With PET-OMAD-S (machine-learned potential), we obtain for the lanthanum bismuth selenide La3BiSe2 (space group P-3m1) (+1.5% biaxial strain parallel to (0001)) a cell volume per atom of 30.2 A^3/atom.
With SCAN, we obtain for AgAlZrSe4 (space group I-4) a hole effective mass (harmonic mean over directions) of 1.271 m₀.
Calculations on intermetallic Sc5Co (space group C2/m) with vdW-DF yield a DOS near EF (about ±0.2 eV) of 1.357 states/eV per atom.
With rMS-RPBEl, we obtain for As2SSe2 (space group C2/m) (under an applied pressure of 2 GPa) (remark: doubtful) a hole effective mass (harmonic mean over directions) of 0.410 m₀.
With DFT-LDA, we obtain for Sc2ZnSnN4 (space group Pm) a cell volume per atom of 13.5 A^3/atom.
Calculations on BaCdMnZn2As2O2 (space group I4mm) with PBEsol+DMFT yield a largest screened d-shell local moment in the paramagnetic phase of 4.601 μ_B and a max. d-shell μ_inst of 4.642 μ_B.
Calculations on Zr2Pt3S3Se7 (space group P3m1) with TM yield a DOS near EF (about ±0.4 eV) of 0.145 states/eV per atom.
Calculations on the hafnium selenide HfSe3 (space group P2_1/m) with DFT-LDA yield a cell volume per atom of 21.7 A^3/atom.
With DFT (r2SCAN), we obtain for Lu2Se3 (space group R-3) an effective mass of electrons of 0.63 m₀.
Calculations on Fe2CuCo2NiGa2 (space group P-4m2) with SevenNet-l3i5 (machine-learned potential) yield a ΔHf of -0.19 eV atom⁻¹.
Calculations on scheelite SrWO4 (space group I41/a) (+1.5% uniaxial strain along [110]) with mBJ yield a hole effective mass (harmonic mean over directions) of 3.158 m₀.
With r2SCAN+rVV10, we obtain for Mg2C3 (space group Pnnm) (at 6 GPa) a calculated band gap of 1.87 eV.
Calculations on Hg2SnS2Te (space group I4/mmm) (at 1.5 GPa) with LAK yield a DOS near EF (about ±0.2 eV) of 0.248 states/eV per atom.
With DFT (PBEsol), we obtain for the cobalt phosphide CoP2 (space group Pa-3) a DOS near EF (about ±0.4 eV) of 0.750 states/eV per atom.
With MACE-MPA-0+D3(BJ) (machine-learned potential), we obtain for Al2Te2S3 (space group C2/m) a cell volume per atom of 27.4 A^3/atom.
Calculations on the lutetium scandium germanide Lu3ScGe4 (space group Cm) (-2% biaxial strain parallel to (010)) with DFT (r2SCAN) yield a mean in-plane stress σ∥ (positive = tensile) of -4.309 GPa.
With optB88-vdW, we obtain for PbHOBr (space group P6_3mc) a shear modulus (VRH average) of 10.39 GPa, a Young's modulus (Voigt–Reuss–Hill average) of 28.67 GPa, a C11 of 52.90 GPa, a C12 of 37.75 GPa and a C13 of 27.91 GPa.
Calculations on the indium aluminum phosphide In2AlP3 (space group C2/m) (+2.25% biaxial strain parallel to (001)) with SCAN+rVV10 yield a reflectivity R(λ = 589 nm) of 52.06 %, a real part of the complex refractive index at 589 nm of 3.888, a k (589 nm) of 2.924, a real part of the complex refractive index at 193 nm of 1.044 and a k (193 nm) of 2.468.
Calculations on InAl2P2Sb (space group Cm) with vdW-DF-cx yield a calculated lowest direct bandgap of 1.100 eV.
With hybrid DFT (HSE06), we obtain for the mercury tungsten oxide HgWO4 (space group C2/c) a calculated band gap of 3.63 eV.
With HSE06+D3(BJ), we obtain for TlOBr (space group Pmmn) a calculated lowest direct bandgap of 1.922 eV.
Calculations on intermetallic Pu3Al (space group P4mm) (+3.6% biaxial strain parallel to (001)) with DFT (r2SCAN) yield a DOS near EF (about ±0.4 eV) of 1.407 states/eV per atom and a largest local spin magnetic moment μ_spin of 4.534 μ_B.
With DFT (PBEsol), we obtain for intermetallic ZnTiGa2 (space group P4/mmm) a DOS near EF (about ±0.2 eV) of 0.274 states/eV per atom, a ⟨vF⟩ of 7.024 10⁵ m/s, a shear modulus (VRH average) of 75.13 GPa, a Young's modulus (Voigt–Reuss–Hill average) of 185.8 GPa, a C11 of 214.3 GPa and a C12 of 67.53 GPa.
Calculations on SrPbHf2O6 (space group P4/mmm) with SevenNet-0 (machine-learned potential) yield a cell volume per atom of 14.3 A^3/atom.
With DFT (PBEsol), we obtain for intermetallic WNi8 (space group I4/mmm) (uniaxial [100] strain of -2.4%) a cell volume per atom of 10.7 A^3/atom.
With OFR2, we obtain for B2 IrAl (space group Pm-3m) (uniaxial [001] strain of +1.5%) (remark: doubtful: the average over energy may be far from the value at the Fermi level itself, and can even change the other way) a DOS near EF (about ±0.2 eV) of 0.327 states/eV per atom.
Calculations on the strontium titanium lead oxide Sr3TiPbO7 (space group I4mm) with r2SCAN+rVV10 yield an effective mass of electrons of 0.50 m₀.
Calculations on Sn3SeTe2 (space group P-3m1) (cell parameters taken from Pb3SeTe2) with hybrid DFT (HSE06) yield a calculated band gap of 0.33 eV.
With OFR2, we obtain for the scandium niobium indium carbide ScNbInC (space group P-3m1) a DOS near EF (about ±0.2 eV) of 0.395 states/eV per atom.
With r2SCAN+rVV10, we obtain for the sodium calcium lutetium hydride NaCaLuH6 (space group P-6) (biaxially strained by +1.6% in the (11-20) plane, cell otherwise fixed) (remark: doubtful) a hole effective mass (harmonic mean over directions) of 1.343 m₀.
Calculations on Zn2CrS4 (space group Aem2) with rev-vdW-DF2 yield a DOS near EF (about ±0.4 eV) of 0.308 states/eV per atom, an electron spin polarization in an energy window around EF of 95.27 %, a largest local spin magnetic moment μ_spin of 2.015 μ_B and an energy difference ΔE with respect to the I-42m ordered configuration of 94.36 meV/atom.
Calculations on intermetallic Ir3Fe3Pd (space group Cmcm) with DFT (r2SCAN) yield a DOS near EF (about ±0.4 eV) of 0.867 states/eV per atom and a largest local spin magnetic moment μ_spin of 3.190 μ_B.